{"compound": "InAlO₃", "space_group": "R3c, #161", "method": "LDA", "formation energy [eV/atom]": -2.60}
{"compound": "NbTi₅", "space_group": "Pmm2, #25", "method": "GGA-PBEsol", "density of states within about 0.2 eV of the Fermi level [states/eV per atom]": 1.198}
{"compound": "Al₂ZnO₄ spinel", "system": "(001) in-plane biaxial strain of -1.2%", "method": "r²SCAN", "energy relative to the unstrained cell [meV/atom]": 2.701, "mean in-plane stress, positive in tension [GPa]": -3.663}
{"compound": "MnP-type PtSi", "system": "(001) in-plane biaxial strain of -1.5%", "method": "PET-OMat-S (machine-learned potential)", "energy relative to the unstrained cell [meV/atom]": 6.388, "mean in-plane stress, positive in tension [GPa]": -4.580}
{"compound": "WMoO6", "space_group": "P4/mmm", "method": "r²SCAN", "remark": "doubtful: it includes the strain energy of another functional's geometry", "formation energy [eV/atom]": -2.12}
{"compound": "RuCoNi", "space_group": "P3m1", "system": "on the lattice of RuCoRh", "method": "GGA-PBEsol", "mean distance to the nearest neighbour [Å]": 2.563, "mean distance from the Ni site to its 12 nearest neighbours [Å]": 2.610}
{"compound": "ZrGeO4", "space_group": "Cmmm", "method": "r²SCAN", "lowest optical phonon at the zone centre (negative if imaginary) [cm⁻¹]": 131.7}
{"compound": "Ga₂PN", "space_group": "P-4m2, #115", "method": "GGA-PBE", "remark": "without LO-TO splitting", "highest zone-center phonon frequency [cm-1]": 478}